Crystal	Space group	System	Method	Result	observed
SbB₃N₄	Cm, no. 8	-	SOGGA	density of states N(E) averaged over approximately EF ± 0.2 eV 0.159 states/eV per atom	-
Ba₂TcSe₄	I4/mmm, no. 139	-	DFT-PBEsol	density of states N(E) averaged over approximately EF ± 0.2 eV 0.643 states/eV per atom	-
Ti₃GaC	Pm3̄m, no. 221	-1.5% biaxial strain in the (001) plane	DFT (LDA)	density of states N(E) averaged over approximately EF ± 0.2 eV 0.630 states/eV per atom	-
ordered In₀.₅Al₀.₅P₀.₂₅Sb₀.₇₅	P4mm, no. 99	-	hybrid DFT (HSE06)	density of states N(E) averaged over approximately EF ± 0.2 eV 0.350 states/eV per atom	-
Ag₇In	Fm3̄m, no. 225	-	DFT-PBEsol	density of states N(E) averaged over approximately EF ± 0.2 eV 0.206 states/eV per atom	-
Mn₃Si	Pm3̄n, no. 223	on the lattice of Mo3Si	WC	density of states N(E) averaged over approximately EF ± 0.2 eV 1.881 states/eV per atom; electron spin polarization in an energy window around EF -6.60 %; maximum local spin moment 2.531 μB	unstrained Mn3Si (DO3, Fm-3m): ordered moment = 0.19 μB (for Mn, A,C site)
TiTa₂Ge₂	P4/mbm, no. 127	+2.25% shear strain between [001] and [100]	WC	density of states N(E) averaged over approximately EF ± 0.2 eV 0.344 states/eV per atom	-
Sr₂IrPt₃In₄	P4̄m2, no. 115	-	optB88-vdW	density of states N(E) averaged over approximately EF ± 0.2 eV 0.493 states/eV per atom	-